First-principles data

Na₄Ca₄AsP₃ in P4̄3m was studied in PET-OMAD-S (machine-learned potential), where its G_VRH equals 20.86 GPa, its VRH-averaged elastic modulus E equals 52.90 GPa, its maximum phonon frequency at Γ (simulation cell) equals 242.1 cm-1, its enthalpy of mixing ΔH_mix from the F4̄3m end members NaCaP and NaCaAs equals 1.124 meV/atom, its Hill-averaged Poisson ratio equals 0.268 and its speed of sound (longitudinal, polycrystalline) equals 5.389 km/s.

Within rVV10, MgBiSbF₈ in Cm is found to have a G_VRH of 22.82 GPa, a VRH-averaged elastic modulus E of 61.28 GPa, a maximum phonon frequency at Γ (simulation cell) of 522.1 cm-1 and a Hill-averaged Poisson ratio of 0.343.

Within SevenNet-0 (machine-learned potential), NiZnAl in Pmmm (remark: doubtful: it relaxed to a cell whose proportions differ from the given one's by over 8%) is found to have a G_VRH of 33.12 GPa, a VRH-averaged elastic modulus E of 89.41 GPa, a Hill-averaged Poisson ratio of 0.350, a speed of sound (longitudinal, polycrystalline) of 5.085 km/s, a shear sound speed (polycrystalline) of 2.444 km/s and a θD from elastic constants of 331.1 K.

FrCuO2 in Cmcm was studied in DFT (PBEsol), where its G_VRH equals 11.51 GPa, its VRH-averaged elastic modulus E equals 30.96 GPa, its Hill-averaged Poisson ratio equals 0.345, its speed of sound (longitudinal, polycrystalline) equals 2.870 km/s, its shear sound speed (polycrystalline) equals 1.395 km/s and its θD from elastic constants equals 165.6 K.

Ni₄In₅Sn₃ in P4̄3m was studied in DFT (PBEsol), where its G_VRH equals 42.97 GPa, its VRH-averaged elastic modulus E equals 112.1 GPa, its maximum phonon frequency at Γ (simulation cell) equals 201.0 cm-1, its Hill-averaged Poisson ratio equals 0.304, its speed of sound (longitudinal, polycrystalline) equals 4.269 km/s and its shear sound speed (polycrystalline) equals 2.264 km/s.

Within MACE-MPA-0 (machine-learned potential), In₅P₂AsSb₂ in R3m is found to have a G_VRH of 19.33 GPa, a VRH-averaged elastic modulus E of 51.31 GPa, an elastic constant C11 of 80.29 GPa, an elastic constant C12 of 35.70 GPa, an elastic constant C13 of 31.21 GPa and an elastic constant C33 of 89.33 GPa.

Within PET-OMAD-S (machine-learned potential), MgHgTe₂ in P4̄m2 is found to have a G_VRH of 8.53 GPa, a VRH-averaged elastic modulus E of 23.76 GPa, a maximum phonon frequency at Γ (simulation cell) of 244.9 cm-1, an enthalpy of mixing ΔH_mix from the F4̄3m end members HgTe and MgTe of 13.63 meV/atom, a Hill-averaged Poisson ratio of 0.392 and a speed of sound (longitudinal, polycrystalline) of 2.859 km/s.

Within PET-OMAD-S (machine-learned potential), K₂CdBrCl₃ in Cm is found to have a G_VRH of 8.65 GPa, a VRH-averaged elastic modulus E of 22.26 GPa, a maximum phonon frequency at Γ (simulation cell) of 229.4 cm-1, an enthalpy of mixing ΔH_mix from the C2/m end members K₂CdBr₄ and K₂CdCl₄ of 4.913 meV/atom, a Hill-averaged Poisson ratio of 0.287 and a speed of sound (longitudinal, polycrystalline) of 3.034 km/s.

Within PET-OMAD-S (machine-learned potential), HfZn3 in Pm-3m is found to have a G_VRH of 51.02 GPa, a VRH-averaged elastic modulus E of 124.9 GPa, an elastic constant C11 of 113.4 GPa, an elastic constant C12 of 56.63 GPa, an elastic constant C44 of 75.51 GPa and a Hill-averaged Poisson ratio of 0.224.

Within DFT (LDA), CaCdH2O2F2 in Pm is found to have a G_VRH of 26.83 GPa, a VRH-averaged elastic modulus E of 73.65 GPa, a maximum phonon frequency at Γ (simulation cell) of 3214 cm-1, an enthalpy of mixing ΔH_mix from the Pmn21 end members CaHOF and CdHOF of -5.361 meV/atom, a Hill-averaged Poisson ratio of 0.373 and a speed of sound (longitudinal, polycrystalline) of 5.587 km/s.

Within MACE-MPA-0 (machine-learned potential), Mg₂Y₂Cu₂AsP₃ in Cm is found to have a G_VRH of 37.35 GPa, a VRH-averaged elastic modulus E of 92.27 GPa, a maximum phonon frequency at Γ (simulation cell) of 325.6 cm-1, an enthalpy of mixing ΔH_mix from the P3m1 end members MgYCuP₂ and MgYCuAs₂ of 6.199 meV/atom, a Hill-averaged Poisson ratio of 0.235 and a speed of sound (longitudinal, polycrystalline) of 4.928 km/s.

WNi3 in P63/mmc was studied in SevenNet-l3i5 (machine-learned potential), where its G_VRH equals 64.02 GPa, its VRH-averaged elastic modulus E equals 176.8 GPa, its ΔE (vs. I4/mmm phase) equals 21.62 meV/atom, its Hill-averaged Poisson ratio equals 0.381, its speed of sound (longitudinal, polycrystalline) equals 5.158 km/s and its shear sound speed (polycrystalline) equals 2.261 km/s.